Relaxed structures from a DFT study of Zn on Hf's site near the interface of amorphous HfO2 on amorphous InGa3Zn2O8

They can include metastable forms and reference structures, such as a clean host or a free molecule. Learned potentials proposed many of the starting structures, and made any amorphous part.

A periodic cell (Ga60Hf79In20O320Zn41, charge -1, net moment 1 μB), relaxed in HSE06:
520
Lattice="11 11 0 -11 11 0 0 0 25.96" pbc="T T T"
O -4.704 8.386 0.02
O 6.226 8.45 0.028
Ga 0.852 4.853 0.192
Ga 0.848 15.833 0.181
O 0.625 1.339 0.379
O 0.63 12.329 0.388
Ga -9.195 9.337 0.565
Ga 1.8 9.352 0.56
O 4.477 5.773 0.74
O -6.706 10.983 0.666
O 4.282 10.992 0.655
O 4.52 16.738 0.735
O 0.567 8.011 0.797
O -7.553 8.451 0.91
O 3.437 8.475 0.923
O -0.724 16.826 0.935
O 0.485 19.08 0.851
O -0.744 5.837 0.954
Zn -6.24 12.893 0.999
Zn 4.765 12.889 0.987
In -1.268 2.431 1.096
In -1.267 13.448 1.096
O -3.295 9.983 1.313
O 7.718 9.951 1.315
O 1.834 16.517 1.649
O 1.816 5.501 1.678
O -3.806 5.863 1.715
Zn 7.292 11.841 1.705
Zn -3.722 11.869 1.699
O -3.835 16.853 1.715
Zn -3.903 7.972 1.792
Zn 7.071 7.968 1.772
In -1.224 9.835 1.849
In 9.794 9.799 1.812
O -9.948 10.374 1.93
O 1.012 10.352 1.937
Ga -6.491 9.775 2.097
Ga 4.507 9.775 2.084
Ga -9.599 12.293 2.13
Ga 1.397 12.297 2.131
O -4.772 13.604 2.139
O 6.219 13.617 2.144
Zn -5.27 15.564 2.146
Zn 5.72 15.575 2.098
O -7.849 13.025 2.186
O 3.15 13.033 2.171
Ga 0.506 6.768 2.269
O -1.947 7.81 2.337
Ga 0.514 17.767 2.259
O -1.981 18.77 2.329
O 0.583 3.02 2.393
O 0.594 14.046 2.368
Ga -2.098 5.593 2.538
In 3.462 6.772 2.456
O -1.642 11.873 2.468
O 9.349 11.851 2.46
O -2.109 14.732 2.539
Ga -2.115 16.618 2.539
In 3.469 17.769 2.46
O -2.107 3.711 2.553
Zn 2.617 3.845 2.692
Zn 2.633 14.851 2.683
O -5.768 8.077 2.851
O 5.223 8.085 2.863
O -5.234 11.049 2.989
O 5.78 11.055 2.978
O 1.706 7.852 3.149
O 1.723 18.849 3.14
O 4.218 4.909 3.361
O 3.337 10.187 3.447
O 4.238 15.923 3.365
O -0.408 5.78 3.549
O -7.661 10.153 3.465
O -0.405 16.797 3.538
Zn -3.419 13.839 3.639
Zn 7.554 13.852 3.631
Ga -9.499 9.66 3.711
Ga 1.514 9.662 3.721
Zn -6.972 11.995 3.713
Zn 4.055 12.021 3.694
Ga 0.172 4.059 3.894
Ga 0.178 15.08 3.874
O -0.682 20.637 3.942
O -0.705 9.662 3.994
O 1.18 11.768 4.048
O -9.818 11.751 4.067
O -2.81 6.067 4.285
O -2.816 17.068 4.289
In -1.933 7.965 4.49
Ga -4.234 10.676 4.463
Ga 6.763 10.659 4.458
In -0.904 11.817 4.507
In 10.106 11.786 4.485
O 1.914 15.283 4.54
In -1.939 18.965 4.473
O 1.9 4.285 4.557
Ga -5.516 7.89 4.692
Ga 5.469 7.874 4.71
O -3.876 8.907 4.654
O 7.111 8.896 4.668
O 3.495 6.915 4.849
O -2.98 12.03 4.889
O 8.048 11.973 4.926
O 3.477 17.905 4.881
O -0.736 2.945 5.037
O -0.732 13.981 5.016
O -4.46 14.632 4.997
Ga 3.456 5.076 5.147
O 6.607 14.585 5.086
Ga 3.469 16.062 5.152
O -7.334 12.902 5.31
O 3.702 12.989 5.26
Ga -3.759 5.2 5.556
O 1.645 9.31 5.57
Ga -3.767 16.194 5.559
O 1.638 20.348 5.572
O 5.915 6.447 5.732
O -5.073 6.455 5.708
O -5.095 11.264 5.966
O 5.906 11.26 5.963
In 1.917 12.267 5.991
Ga 2.788 8.03 6.108
In -9.097 12.161 6.052
Zn -5.951 13.928 6.121
Ga 2.799 19.077 6.098
Zn 5.09 13.903 6.184
O -6.389 8.722 6.279
O 4.597 8.7 6.32
O -1.235 7.883 6.437
O -1.239 18.933 6.411
O -0.179 0.315 6.537
O -0.134 11.332 6.516
Zn 0.041 9.322 6.663
Zn 0.055 20.318 6.703
Ga -0.518 3.366 6.806
O 4.046 4.545 6.812
Ga 7.505 12.104 6.764
Ga -3.519 12.181 6.754
Ga -0.549 14.469 6.786
O 4.099 15.553 6.821
Ga -6.213 10.394 7.087
Ga 4.784 10.381 7.086
O -0.345 16.238 7.144
O -0.385 5.119 7.242
O -2.961 16.15 7.222
O -2.989 5.158 7.253
O 3.09 11.05 7.349
O 1.053 13.662 7.281
O 1.057 2.57 7.356
Zn 5.692 7.239 7.433
Zn -5.317 7.282 7.389
O -7.932 10.953 7.436
O -1.899 13.331 7.457
O -4.69 13.395 7.49
Ga -1.821 17.601 7.547
O -1.877 2.314 7.593
Ga -1.796 6.566 7.588
O -2.635 10.75 7.637
O 6.369 13.321 7.57
O 2.107 7.369 7.67
O 2.11 18.555 7.718
O 8.362 10.766 7.785
Ga -1.07 11.705 8.113
O -3.566 7.619 8.213
O 7.461 7.642 8.18
Ga 9.978 11.635 8.217
Zn 0.971 16.993 8.226
Zn 0.991 5.844 8.265
O 0.549 9.746 8.582
O -5.187 10.291 8.576
O 5.841 10.385 8.57
In -3.284 3.607 8.704
Ga 4.252 4.682 8.735
Ga -3.472 9.431 8.743
Ga 4.268 15.725 8.745
O 0.457 20.877 8.675
Ga 7.482 9.392 8.817
In -3.257 14.583 8.763
O -6.404 6.729 8.882
O 4.585 6.674 8.912
Ga 2.278 10.371 8.858
Zn 1.877 13.662 8.932
Zn 1.814 2.666 9.048
Ga -8.723 10.35 8.989
Zn -5.474 12.587 9.12
O -7.2 13.901 9.147
O 3.856 13.919 9.111
O -0.717 17.995 9.113
O -0.743 6.826 9.185
Zn 5.562 12.489 9.168
Ga 2.885 7.397 9.415
O -4.955 15.639 9.439
O 3.508 9.184 9.532
O 6.055 15.699 9.515
Ga 2.907 18.454 9.451
O 2.422 5.455 9.595
O 2.425 16.555 9.551
O -3.628 12.727 9.693
O -7.495 9.216 9.807
Ga -0.177 8.676 9.921
O -1.955 9.243 9.913
O 2.046 11.81 9.936
O -0.891 11.995 9.918
O -1.657 15.195 9.932
O -8.986 11.804 10.023
Ga -0.26 19.738 9.991
In -4.58 6.688 10.124
O 8.95 9.36 10.108
O 9.969 12.006 10.056
O 7.212 13.074 10.126
In 6.385 6.562 10.195
O -2.146 4.173 10.472
O 6.424 8.773 10.453
O -4.453 8.858 10.483
Ga -1.362 16.874 10.519
O 1.397 7.816 10.575
O 1.356 18.872 10.587
Ga -1.386 5.846 10.672
Ga 4.891 9.858 10.667
Ga -5.961 9.951 10.697
O 4.855 11.677 10.73
O -6.102 11.752 10.702
O 1.352 14.249 10.685
O 1.219 3.168 10.807
Ga -2.534 12.027 10.891
Ga 8.348 11.914 10.986
Zn 0.602 11.376 11.099
In 3.415 13.091 11.125
O -2.759 17.842 11.086
O -2.772 6.869 11.21
Zn -10.438 11.485 11.203
In -7.58 13.066 11.194
Ga 1.935 4.858 11.425
Ga 1.935 15.967 11.357
Ga -2.849 8.778 11.541
Ga 7.949 8.795 11.632
O 0.02 5.299 11.674
O 0.056 9.579 11.75
In -0.463 14.179 11.682
Zn 7.357 14.465 11.686
O 3.586 15.119 11.661
O 0.01 16.375 11.653
O 3.625 4.061 11.76
O 0.078 20.629 11.825
O -5.759 6.648 11.863
O 5.328 6.503 11.966
In -0.593 3.094 12.097
O -2.754 10.636 12.087
O -2.22 13.322 12.109
O 7.626 10.69 12.152
O 4.474 9.314 12.365
Ga 1.084 8.091 12.465
O 8.484 13.035 12.503
Ga 4.86 16.024 12.528
Ga 1.155 19.093 12.473
O -5.932 9.714 12.586
Ga -6.055 15.91 12.671
O 2.067 6.369 12.801
O 0.242 12.268 12.794
O 2.108 17.363 12.772
O 0.146 1.264 12.948
O -8.04 12.056 12.927
O 3.043 12.151 12.909
O 6.143 14.859 13.066
Zn -5.25 7.932 13.202
Zn 5.7 8.021 13.179
Zn -0.93 10.716 13.237
O -0.455 7.403 13.344
O 7.616 8.236 13.317
O -3.349 8.455 13.335
O 1.092 14.755 13.346
O 1.223 3.734 13.387
Zn 10.344 10.431 13.445
O -0.347 18.486 13.448
Zn 3.406 10.296 13.527
Zn -3.112 14.184 13.484
O -4.885 14.777 13.463
Zn -7.43 10.307 13.625
O -1.395 4.232 13.735
Zn -4.076 10.374 13.673
Hf 0.184 5.521 13.835
O -1.636 15.527 13.793
Hf 0.106 16.531 13.836
O 2.267 19.686 13.932
O 2.05 8.692 14.012
Hf 7.379 11.822 14.039
Hf 1.751 13.054 14.095
Hf 1.79 2.027 14.198
O 4.223 16.232 14.284
O 4.189 5.285 14.368
Zn -1.974 7.624 14.544
Zn -2.016 18.627 14.516
Hf 3.1 6.947 14.646
Hf 3.11 17.88 14.647
O 8.813 10.691 14.682
O -2.441 11.06 14.717
O -6.073 7.756 14.938
O 4.881 7.904 14.939
O 5.676 12.844 14.878
O -0.091 10.412 15.038
O 6.107 10.458 15.214
O -5.601 12.912 15.223
Hf 5.306 14.787 15.176
O 0.216 21.436 15.162
O 1.557 5.77 15.317
O -5.127 10.284 15.309
O 2.921 10.888 15.336
O 8.495 13.125 15.295
O -2.285 13.441 15.278
O 1.559 16.715 15.303
O -8.055 10.909 15.417
Hf -5.816 14.82 15.386
O 2.981 3.031 15.546
O 3.123 13.899 15.454
O -3.98 4.899 15.62
O -1.044 5.935 15.574
Hf -2.119 4.134 15.687
O -0.962 17.037 15.68
O 0.685 12.829 15.808
O 0.628 1.862 15.856
Hf -2.075 15.334 15.918
O -4.025 15.974 15.882
O -3.026 7.972 16.104
Hf 1.393 9.475 16.056
Hf 9.904 11.795 16.089
Hf -1.151 11.961 16.076
O -2.994 18.933 16.145
Hf -9.444 9.446 16.166
Hf 4.664 11.556 16.245
Hf 6.145 8.719 16.371
Hf -6.331 11.529 16.368
O 2.599 7.742 16.541
Hf -4.918 8.64 16.477
O 2.639 18.645 16.574
O -0.116 8.085 16.761
O -0.098 4.031 16.941
O -0.036 19.117 16.854
Hf 0.548 6.162 17.023
O -0.086 15.028 16.975
Hf 1.847 13.974 17.148
Hf 0.644 17.205 17.069
Hf 1.803 2.982 17.211
O 5.268 14.927 17.174
O 4.646 9.755 17.414
O -5.828 15.041 17.396
O -1.194 10.419 17.501
O -5.609 7.069 17.621
O 5.427 7.195 17.629
O -6.346 9.643 17.608
O 9.849 10.388 17.567
O -2.606 4.252 17.665
O 5.976 12.13 17.685
Hf -1.976 8.499 17.799
O 1.964 10.146 17.813
O -5.03 12.101 17.814
O 3.465 12.759 17.824
Hf -1.951 19.469 17.826
O -1.473 1.838 17.86
Hf -4.251 5.483 17.851
O -8.982 10.123 17.919
O -7.571 12.768 17.911
O -1.479 12.858 17.898
O -2.6 15.3 17.861
O 2.068 4.858 17.986
O 7.274 9.556 18.03
O 2.121 15.82 18.004
Hf -4.296 16.527 17.953
O -3.751 9.518 18.083
Hf -7.404 8.01 18.449
Hf 3.593 8.061 18.36
O 1.033 12.795 18.633
O 0.971 1.761 18.705
O -2.847 6.788 18.661
O -2.843 17.808 18.745
Hf -0.981 3.637 18.834
O -0.307 5.741 18.869
Hf -5.795 13.724 18.942
Hf 5.219 13.74 18.852
Hf -0.917 14.625 18.912
O -0.27 16.722 18.905
O 1.631 7.529 19.009
O 1.632 18.492 19.029
Hf -0.892 11.429 19.221
Hf 10.13 11.474 19.243
Hf 6.519 10.987 19.336
Hf 2.635 11.452 19.282
Hf -4.502 10.957 19.408
Hf -8.386 11.466 19.381
O 6.072 15.644 19.509
O 3.8 6.38 19.638
O -0.932 8.398 19.567
O -0.911 19.365 19.608
O -4.839 15.594 19.676
O 3.793 17.367 19.683
O 6.923 13.058 19.835
Hf 1.746 5.633 19.899
O -4.092 13.026 19.92
Hf 1.754 16.592 19.937
O 3.378 9.411 19.971
O 4.627 11.902 19.975
O -7.665 9.377 20.059
O -6.415 11.896 20.071
O -2.195 4.5 20.202
O -10.242 10.718 20.224
O 0.773 10.732 20.173
O -2.576 10.776 20.168
O 8.426 10.802 20.159
O 0.682 3.924 20.311
O 0.74 14.878 20.348
Hf -1.595 6.456 20.413
O -2.082 15.473 20.362
O -1.195 2.103 20.473
Hf 0.871 8.732 20.525
O -1.098 13.04 20.453
O -6.904 14.415 20.497
O 4.122 14.399 20.452
Hf -1.579 17.466 20.471
Hf 0.887 19.721 20.555
O 6.172 9.77 20.971
O -4.829 9.764 21.064
O 2.368 12.525 21.127
Hf 4.676 5.315 21.239
O -8.7 12.589 21.184
Hf 4.703 16.279 21.21
O 0.359 6.764 21.265
O -2.958 7.665 21.328
Hf 7.604 14.268 21.293
Hf -3.505 14.358 21.291
O 0.378 17.738 21.302
O -2.954 18.673 21.368
Hf 0.509 2.341 21.53
Hf 0.577 13.244 21.51
O 2.611 5.589 21.742
Hf 4.367 9.045 21.83
Hf 8.133 9.615 21.845
O 2.634 16.565 21.772
Hf -6.643 9.027 21.882
Hf -2.846 9.594 21.863
O -4.397 4.886 22.017
O -5.723 7.163 22.008
O 5.251 7.194 22.003
O -0.711 9.438 21.97
Hf 4.188 12.981 22.017
O -0.719 20.422 21.986
O 2.274 8.427 22.073
Hf -6.863 13 22.071
O -4.441 15.944 22.124
O 2.274 19.409 22.131
O -1.907 5.657 22.423
O -6.835 10.942 22.548
O 4.225 10.947 22.523
O 6.205 13.134 22.504
O -4.857 13.181 22.548
O -1.917 16.73 22.559
Hf -3.772 6.65 22.939
O -2.376 13.811 22.913
O -6.836 14.987 22.947
O 4.219 14.951 22.917
O -2.337 2.828 22.963
Hf -3.79 17.707 23.004
O 0.433 3.493 23.141
Hf 1.619 6.764 23.07
O 0.461 14.425 23.119
Hf 1.624 17.745 23.095
O 0.437 11.912 23.236
O 0.406 0.947 23.251
O -3.74 8.668 23.535
O 7.145 8.753 23.489
O -2.295 10.733 23.527
O 8.694 10.745 23.51
Hf -0.306 10.138 23.78
Hf -1.337 15.305 23.826
Hf -0.308 21.146 23.778
Hf -1.387 4.406 23.902
O 0.338 8.194 23.98
O -6.717 8.907 24.026
O 4.23 8.913 23.996
O 3.159 12.689 24.016
O 0.357 19.192 24.003
O -7.855 12.698 24.06
O 3.078 6.373 24.404
Hf -3.933 13.233 24.409
Hf 7.086 13.199 24.406
O 3.104 17.356 24.422
O 0.301 5.788 24.512
O -5.206 5.962 24.474
O 5.764 5.994 24.506
O 0.286 16.768 24.501
Hf -7.091 10.842 24.576
Hf 3.928 10.842 24.556
Hf 1.239 2.198 24.667
O -2.48 6.483 24.698
O -4.926 11.308 24.683
O 6.068 11.309 24.689
Hf 1.266 13.161 24.668
Hf 4.117 4.511 24.827
Hf 4.129 15.482 24.795
O -2.606 17.746 24.808
O -9.085 10.267 24.964
O 1.903 10.291 24.961
O -2.967 14.965 25.035
O -2.993 3.907 25.094
Hf -3.496 9.967 25.16
Hf 7.504 9.961 25.154
Hf -6.356 7.449 25.373
Hf -0.808 7.35 25.408
Hf 4.605 7.478 25.371
O -5.597 14.027 25.421
O 5.402 14.003 25.404
Hf -0.817 18.342 25.4
O -0.347 3.503 25.542
O 2.31 3.828 25.486
O -1.381 9.397 25.537
O -0.335 14.475 25.516
O 2.316 14.813 25.463
O -1.376 20.427 25.516
Zn -3.799 5.481 25.816
Zn -3.785 16.503 25.813
O -2.801 12.318 25.881
O 8.197 12.278 25.886
